First-principles data

crystal  symmetry  system  functional  remark  result
gaseous InEtCl⁻  -  singlet, anion of: chloro(ethyl)indium  ωB97X-D3(BJ)  -  zero-point energy 1.738 eV
amorphous indium gallium zinc oxide with an atomic ratio of In:Ga:Zn = 1:3:2  -  O atom (bonded to 1 In, 1 Ga and 2 Zn; 2.63 Å from the defect) at interstitial H (charge -1; as H on metal; nearest metals Zn at 1.7 Å, Zn at 1.7 Å, Zn at 2.4 Å, Zn at 3.1 Å and In at 3.1 Å)  r2SCAN  such values missed their lab check; a learned potential made the glass; usually not the lowest form at this charge  quadrupole coupling C_Q of ¹⁷O 1.51 MHz; field-gradient asymmetry η 0.78
surface reaction CCN* → C2* + N* on the Ni-terminated δ-Ni2Si(100) surface (axes b < a < c)  -  -  RPBE//rev-vdW-DF2  not checked against measurements  reaction energy (each species adsorbed separately) 0.39 eV
a-SiO2 with a surface OH coverage of 4.1 per nm²  -  reaction O-[C6H15Si]* + MoCl5 → O-MoCl4* + [C6H15Si]Cl at a full inhibitor layer of butyl(dimethylamino)dimethylsilane (bound by SiMe2(nBu)(NMe2) + H* → SiC6H15* + C2H7N; 2.1 per nm²), less one molecule per cell,, 1.45 nm² periodic slab, gas held at 10 Pa  transition-state theory on optB88-vdW//r2SCAN+rVV10  not checked against measurements; one patch of a glass that a learned potential made; the slab has a lower form; with estimated vibrations  log10 of the net rate per site in s⁻¹, ignoring competing reactions (250 °C) -12.6; log10 of the net rate per site in s⁻¹, ignoring competing reactions (400 °C) -10.0; log10 of the net rate per site in s⁻¹, ignoring competing reactions (550 °C) -8.4
bare monoclinic HfO2(-111) substrate  -  ordered monolayer of the thiol C12H23F3S (R-SH → RS* + H*, R = 12,12,12-trifluorododecyl, H* on a surface anion), surface density 4.58 molecules per nm², 2 in each cell  rev-vdW-DF2  not checked against measurements; protons moved, so the layer isn't quite the equation's product  reaction energy per molecule (from the uncoated surface and the gas, negative if favourable) -1.87 eV; reaction energy per area (from the uncoated surface and the gas, negative if favourable) -8.6 eV/nm²
β-Si3N4  -  interstitial H next to a Ti substitutional on Si (H_i–Ti_Si), charge -2, Cs symmetry, local vibrational mode: the 2nd highest of 7  PBEsol at r2SCAN's lattice  -  harmonic wavenumber (84-site cell, one k-point) 1569 cm-1
a shorted capacitor of polar (Pca21) Hf0.5Zr0.5O2 (001) between Re(0001) electrodes  -  8 cation planes thick, ordered alloy, hcp Re strained to fit the film, abrupt single-domain model, polarization counted from cubic fluorite  PBEsol on r2SCAN+rVV10 geometries  the same calculation in r2SCAN+rVV10 missed its lab check; the electrode is strained by up to 5.5%; includes any change in the interface's bonding  change in the electron barrier on polarization switching (pointing away from the electrode minus toward it) -0.54 eV
monoclinic (P21/c) ZrO2 with Al on 12.5% of the cation sites and Mo on 6.25% of the cation sites  -  stress-free, one quasi-random Zr26Al4Mo2O64 cell  r2SCAN  not checked against measurements; the monoclinic phase is strongly distorted  mean optical permittivity 4.85
the aqueous equilibrium [Zn(NH3)2(H2O)4]²⁺ ⇌ [Zn(NH3)2(OH)(H2O)2]⁺ + H2O + H⁺  -  -  ωB97M-V/C-PCM//B3LYP-D4 with no outer waters and a literature proton hydration energy  the same calculation in ωB97M-V/SMD missed its lab check  pKa at 25 °C 5.9
silver subfluoride (Ag2F)  P-3m1  r2SCAN structure  HSE06  -  mean Fermi velocity 12.7 ×10⁵ m/s
gaseous Sb(CF3)3  -  name: tris(trifluoromethyl)antimony  binary-encounter-Bethe (BEB) theory on Hartree-Fock orbitals with an ωB97M-V threshold  not checked against measurements  total electron-impact ionization cross section at 12 eV 0.148 Å²; total electron-impact ionization cross section at 15 eV 0.633 Å²; total electron-impact ionization cross section at 20 eV 1.79 Å²; total electron-impact ionization cross section at 30 eV 6.08 Å²; total electron-impact ionization cross section at 50 eV 11.5 Å²; total electron-impact ionization cross section at 70 eV 13.9 Å²
α-In2Se3-like monolayer Ga2S3  -  under -4% biaxial strain, relaxed from a polar initial structure, fourfold-coordinated metal at the bottom and sixfold-coordinated metal on top  r2SCAN+rVV10  not checked against measurements  valence band maximum relative to the vacuum above (at 0.22 of the way from Γ to M) -6.822 eV; conduction band minimum relative to the vacuum above (at M) -4.856 eV
the reaction CCCC* → CCC* + C* on Al/Sc-terminated Al3Sc(111)  -  -  harmonic transition-state theory on r2SCAN+rVV10//rev-vdW-DF2  the same calculation in rev-vdW-DF2 missed its lab check on barriers  log10 of the forward rate constant in s⁻¹ (200 °C) -0.1; log10 of the forward rate constant in s⁻¹ (300 °C) 2.3; log10 of the forward rate constant in s⁻¹ (400 °C) 4.0
Si dangling bond (backed by two Si and one O) near the interface of SiO2 on Si(001) under 1.5% biaxial tension  -  0.8 Å from interface 2 on the Si side  HSE06  one site in one model; this method failed its lab check  vertical level above valence band of Si (charge +1 to 0) 0.75 eV; relaxation energy after the vertical transition (charge +1 to 0) 0.30 eV; vertical level above valence band of Si (charge 0 to +1) -0.04 eV; relaxation energy after the vertical transition (charge 0 to +1) 0.49 eV; mass-weighted displacement ΔQ between the charge states (+1/0) 2.8 amu^½ Å
clean Mo(110) surface  -  reaction TaCl5 → TaCl4* + Cl* at a full inhibitor layer of (dimethylamino)trimethylsilane (bound by SiMe3(NMe2) → SiC5H14N* + ½ H2; 2.0 per nm²), less one molecule per cell,, 1.54 nm² periodic slab, gas held at 10 Pa  transition-state theory on rev-vdW-DF2//r2SCAN+rVV10  not checked against measurements; the product can fall back, so it assumes a further step that takes 1 s; with estimated vibrations  log10 of the net rate per site in s⁻¹, ignoring competing reactions (250 °C) 0.4; log10 of the net rate per site in s⁻¹, ignoring competing reactions (400 °C) 0.3; log10 of the net rate per site in s⁻¹, ignoring competing reactions (550 °C) 0.2
gaseous Ru(EtCp)Me(CO)2  -  -  PBE0-D3(BJ)  -  dipole moment 3.74 D; HOMO energy -6.58 eV; calculated HOMO-LUMO gap 5.96 eV; zero-point energy 513.9 kJ/mol; standard entropy at 298 K 490 J/(mol K); harmonic wavenumber of the strongest infrared band 2064 cm-1
AlN  -  interstitial W (W_i), dopant-favourable growth limit, μ_W − μ_W(elemental) = 0 eV  r2SCAN with HSE06 band edges  a lower state may be missing; the guest may have taken a host atom's site; an unsure finite-size correction; not checked against measurements  formation energy with Fermi level at valence band top (charge +5) 1.11 eV; formation energy with Fermi level at valence band top (charge +4) 1.57 eV
amorphous Si44O66 cell representing SiOₓ at x = 1.5  -  reaction Si-O + HF → Si-F + H-O of one molecule with one Si-O bond, for cleavage of one representative 1.63 Å bond between the attacked Si, bound to 3 O and 1 Si, and the leaving O, bridging 2 Si at 137°  transition-state theory on r2SCAN+rVV10  not checked against measurements; the glass is a bond-switching model; no tunnelling or back reaction  log10 of the prefactor in s⁻¹ (including the zero-point term, 25 °C) 12.2; log10 of the rate constant in s⁻¹ (once the molecule is beside the bond, 400 °C) 0.8; log10 of the rate per bond in s⁻¹ (in equilibrium with the gas at 1 bar, 400 °C) -1.9; log10 of the prefactor in s⁻¹ (including the zero-point term, 400 °C) 12.0; log10 of the rate constant in s⁻¹ (once the molecule is beside the bond, 900 °C) 5.5; log10 of the rate per bond in s⁻¹ (in equilibrium with the gas at 1 bar, 900 °C) 1.3
Pt in place of one W atom in the top plane of the W(100) surface  -  -  rev-vdW-DF2  this method missed its lab check on pure metals  substitution energy (Pt taken from solid Pt, W returned to solid W) -1.55 eV; segregation energy (from the like site 4.6 Å deep, negative if this site is favored) -2.29 eV
*RuO4 → *RuO3 + *O on CO*-precovered Ru(0001), 7.9 CO* nm⁻²  -  lateral cell area: 1.02 nm²  r2SCAN+rVV10//rev-vdW-DF2  the same calculation in rev-vdW-DF2 missed its lab check on clean surfaces' barriers; the top lies below the separated reactants or products  reverse activation barrier from the separately adsorbed products 1.05 eV; energy of the transition state relative to the gas-phase reactant -4.24 eV
amorphous indium gallium zinc oxide with an atomic ratio of In:Ga:Zn = 2:1:2  -  In atom (bonded to 6 O; 2.76 Å from the defect) at an O vacancy holding two H (charge +2; as one H on metal and a hydroxyl; the missing O was bonded to 2 In and 2 Zn; nearest metals In at 2.2 Å, In at 2.6 Å, Zn at 2.7 Å, Zn at 3.0 Å and In at 3.8 Å)  r2SCAN  such values missed their lab check, which had only other elements; a learned potential made the glass; the structure isn't a minimum in HSE06  quadrupole coupling C_Q of ¹¹⁵In 316 MHz; field-gradient asymmetry η 0.88
amorphous InGaZnO4 quenched at 270 K/ps  -  O atom (bonded to 2 In and 1 Zn; 3.63 Å from the defect) at an O vacancy (charge +2; the missing O was bonded to 2 In and 1 Ga; nearest metals Ga at 1.9 Å, In at 2.4 Å, In at 2.6 Å, Ga at 3.5 Å and Ga at 3.5 Å)  r2SCAN  not checked against measurements; a learned potential made the glass; without the cell's charged background, about 0.2 eV higher per unit of positive charge; with the core hole its sign may differ  initial-state O 1s binding-energy shift (relative to its element's mean in the defect-free film) -0.07 eV; initial-state O 1s binding-energy shift (relative to the same atom without the defect) 0.31 eV
gaseous methoxytrimethylsilane (SiMe3(OMe))  -  O atom (bonded to C and Si), isolated molecule  PBEsol ΔSCF on r2SCAN+rVV10 geometries  -  core-level O 1s binding energy (from the vacuum level, calibrated to one measured line) 537.68 eV; core-level O 1s binding-energy shift (relative to O bonded to 2 H in gaseous H2O) -2.22 eV
Al_Mo in a-MoN  -  site average  PBEsol on r2SCAN geometries  not checked against measurements; a learned potential made the glass; some hops differ from the host atom's; only 2 sites gave a value; sites were chosen for an easy hop of the host's atom  binding energy to a neighbouring Mo vacancy (positive if they attract) 0.52 eV; activation energy of the vacancy hop relative to Mo's own (barrier difference less binding) -1.15 eV
the gas-phase dissociative ionization e⁻ + CuCp(NMe3) → Cu(NMe3)⁺ + Cp + 2 e⁻  -  -  ωB97M-V//ωB97X-D3(BJ)  not checked against measurements  thermochemical threshold energy at 0 K 8.78 eV
CH3NCH2/C49-TiSi2(021) (Si-terminated, a < c < b)  -  -  optB88-vdW//rev-vdW-DF2  the same calculation in rev-vdW-DF2 missed its lab check  adsorption energy (negative if bound) -1.67 eV; formation energy (against CH4(g), NH3(g) and H2(g)) 1.38 eV
Ir(111), with a quarter layer of O in fcc hollows (2×2)  -  surface Ir atom (bonded to 9 Ir, and to C of the adsorbate; 1.2 Å below the adsorbate-free surface's top heavy atom) beside the adsorbed product of the step RuCp2 → Ru(C5H5)* + C5H5*, coverage 0.98 per nm²  PBEsol ΔSCF on r2SCAN+rVV10 geometries  its lab check passed, but had no case like this; the product may have lower forms  core-level Ir 4f7/2 binding energy (from the Fermi level, calibrated to one measured line) 60.57 eV; core-level Ir 4f7/2 binding-energy shift (relative to the substrate's own line) -0.24 eV
InP  -  In vacancy defect (VIn), S = 1/2 center, net charge -2, symmetry ~C3v  DD-PBE0 on HSE06 geometries  -  net spin on all the In atoms 0.05 electrons; net spin on all the P atoms 0.95 electrons
aqueous [Ta(C6H5O7)(OH)3]⁻ ion  -  distorted octahedral, singlet, ligand bound by 1 alcohol O and 2 carboxyl O, protonated at carboxyl O; ligand, in any protonation state: citrate  B3LYP-D4/C-PCM with no outer waters  -  bond length from Ta to the ligand's alcohol O 1.973 Å; shortest bond length from Ta to the ligand's carboxyl O 2.122 Å; longest bond length from Ta to the ligand's carboxyl O 2.179 Å; shortest bond length from Ta to hydroxide 1.927 Å; longest bond length from Ta to hydroxide 1.932 Å
adsorbed (CH3)3CN on the Si-terminated (112) surface of tetragonal WSi2  -  lateral cell area: 1.24 nm²  rev-vdW-DF2  -  work function (3.2 per nm²) 3.14 eV; mean Bader charge per adsorbate (3.2 per nm²) -1.46 e; work function (4.0 per nm²) 3.38 eV; mean Bader charge per adsorbate (4.0 per nm²) -1.42 e
gaseous NbO2  -  name: niobium dioxide  ωB97X-D3(BJ)  -  zero-point energy 0.149 eV
rutile GeO2  -  Ge vacancy defect next to an As substitutional on Ge (VGe–AsGe), charge state -3  r2SCAN  -  Bader charge of O (mean over 2 atoms 1.3 Å from the defect's centre) -1.19 e; Bader charge of O (mean over 2 atoms 2.4 Å from the defect's centre, the lower in value of 2 sorts there) -1.26 e; Bader charge of O (mean over 2 atoms 2.4 Å from the defect's centre, the higher in value of 2 sorts there) -1.20 e; Bader charge of Ge (mean over 2 atoms 3.1 Å from the defect's centre) 2.58 e; Bader charge of O (mean over 4 atoms 3.1 Å from the defect's centre) -1.26 e; Bader charge of Ge (mean over 3 atoms 4.1 Å from the defect's centre) 2.57 e